DFT results

When Ge2SiC [Pmm2] (+3% biaxial strain in the (001) plane, other dimensions held) is calculated with LDA, the electronic density of states near the Fermi level (within about 0.2 eV) is 0.230 states/eV per atom and the mean Fermi velocity ⟨v_F⟩ is 8.465 10⁵ m/s.
When FeGaGe [F-43m] is calculated with SCAN, the electronic density of states near the Fermi level (within about 0.2 eV) is 0.824 states/eV per atom and the mean Fermi velocity ⟨v_F⟩ is 4.322 10⁵ m/s.
We ran LDA on TiPtGe [P-62m] and found that its electronic density of states near the Fermi level (within about 0.2 eV) is 0.581 states/eV per atom.
When TaNbMo8 [Cmmm] is calculated with HSE06, the electronic density of states near the Fermi level (within about 0.2 eV) is 0.354 states/eV per atom.
We ran HISS on WPtRh [P4/nmm] and found that its electronic density of states near the Fermi level (within about 0.2 eV) is 0.486 states/eV per atom, its Hill shear modulus is 117.3 GPa, its E_VRH is 311.9 GPa, its elastic stiffness c11 is 582.4 GPa, its elastic stiffness c12 is 124.1 GPa and its elastic stiffness c13 is 213.0 GPa.
When CaHf2Pt2 [I4/mmm] is calculated with PBEsol, the electronic density of states near the Fermi level (within about 0.2 eV) is 0.532 states/eV per atom, the Hill shear modulus is 40.66 GPa, the E_VRH is 109.7 GPa, the elastic stiffness c11 is 189.9 GPa, the elastic stiffness c12 is 81.09 GPa and the elastic stiffness c13 is 96.59 GPa.
We ran TASK on TaW2N3 [Cm] and found that its electronic density of states near the Fermi level (within about 0.2 eV) is 0.403 states/eV per atom.
We ran LDA on Nb5Ru [P4/mmm] (+0.8% uniaxial strain along [100]) and found that its electronic density of states near the Fermi level (within about 0.2 eV) is 0.799 states/eV per atom.
We ran HSE03 on RuPdNi2Ge2 [P4mm] and found that its electronic density of states near the Fermi level (within about 0.2 eV) is 0.378 states/eV per atom.
We ran r2SCAN+D3(BJ)-ATM on Ca2RhAuN [P4/mmm] and found that its electronic density of states near the Fermi level (within about 0.2 eV) is 0.367 states/eV per atom.
When Mg2Ge [P4/nmm] is calculated with vdW-DF3-opt2, the electronic density of states near the Fermi level (within about 0.2 eV) is 0.280 states/eV per atom.
When AgAl4 [C2/m] is calculated with HSE06, the electronic density of states near the Fermi level (within about 0.2 eV) is 0.286 states/eV per atom.
When Pb2Ge3 [R-3m] is calculated with r2SCAN, the electronic density of states near the Fermi level (within about 0.2 eV) is 0.280 states/eV per atom.
When TiAu2 [I4/mmm] is calculated with r2SCAN, the electronic density of states near the Fermi level (within about 0.2 eV) is 0.455 states/eV per atom, the mean Fermi velocity ⟨v_F⟩ is 3.317 10⁵ m/s, the spin polarisation in the vicinity of the Fermi level is 44.71 % and the largest atomic spin magnetic moment is 0.473 μB.
We ran HSE06 on ScCoC2 [Amm2] and found that its electronic density of states near the Fermi level (within about 0.2 eV) is 0.190 states/eV per atom, its Hill shear modulus is 100.3 GPa, its E_VRH is 257.1 GPa, its Poisson's ratio (Voigt–Reuss–Hill average) is 0.282, its v_L (polycrystal) is 7.995 km s⁻¹ and its aggregate shear-wave velocity V_S is 4.406 km s⁻¹.
When VNi3 [I4/mmm] (on the lattice of TaNi3) is calculated with LDA (remark: doubtful: the average over energy may be far from the value at the Fermi level itself, and can even change the other way), the electronic density of states near the Fermi level (within about 0.2 eV) is 0.775 states/eV per atom.
We ran PBEsol on LaNiO3 [Imma] (+2.25% shear strain between [010] and [001]) and found that its electronic density of states near the Fermi level (within about 0.2 eV) is 0.367 states/eV per atom, its E(ε) − E(0) is 1.339 meV per atom and its shear stress τ is 1.742 GPa.
We ran PBEsol on In2Al3As5 [R-3m] and found that its electronic density of states near the Fermi level (within about 0.2 eV) is 0.474 states/eV per atom.
When BaLaIr [P3m1] is calculated with SOGGA, the electronic density of states near the Fermi level (within about 0.2 eV) is 0.458 states/eV per atom, the mean Fermi velocity ⟨v_F⟩ is 3.850 10⁵ m/s, the unscreened plasma energy averaged over polarisation directions is 2.587 eV, the Drude ħω_p (ab-plane component) is 2.802 eV, the c-axis Drude plasma frequency is 2.092 eV and the ρ_0λ averaged over transport directions is 36.59 10⁻¹⁶ Ω m².
When Zn2AuCu [P4/mmm] is calculated with r2SCAN, the electronic density of states near the Fermi level (within about 0.2 eV) is 0.233 states/eV per atom, the mean Fermi velocity ⟨v_F⟩ is 12.76 10⁵ m/s, the unscreened plasma energy averaged over polarisation directions is 8.963 eV, the Drude ħω_p (ab-plane component) is 9.056 eV, the c-axis Drude plasma frequency is 8.773 eV and the ρ_0λ averaged over transport directions is 8.440 10⁻¹⁶ Ω m².
We ran r2SCAN on NiCu2 [I4/mmm] (on the lattice of PdCu2) and found that its electronic density of states near the Fermi level (within about 0.2 eV) is 0.541 states/eV per atom, its mean Fermi velocity ⟨v_F⟩ is 4.510 10⁵ m/s, its unscreened plasma energy averaged over polarisation directions is 5.215 eV, its Drude ħω_p (ab-plane component) is 5.051 eV, its c-axis Drude plasma frequency is 5.530 eV and its ρ_0λ averaged over transport directions is 9.962 10⁻¹⁶ Ω m².
We ran HSE06 on WNi3Cu2 [P4/mmm] and found that its electronic density of states near the Fermi level (within about 0.2 eV) is 0.458 states/eV per atom.
We ran r2SCAN on ScInBiO2 [I4mm] (-2.4% biaxial strain in the (001) plane) and found that its electronic density of states near the Fermi level (within about 0.2 eV) is 0.175 states/eV per atom, its E(ε) − E(0) is 13.93 meV per atom and its average in-plane normal stress (+ tensile, − compressive) is -5.356 GPa.
We ran HSE06 on alpha-Ta2C [P-3m1] (+3.6% shear strain between [11-20] and [1-100]) and found that its electronic density of states near the Fermi level (within about 0.2 eV) is 0.200 states/eV per atom, its E(ε) − E(0) is 8.322 meV per atom and its shear stress τ is 5.815 GPa.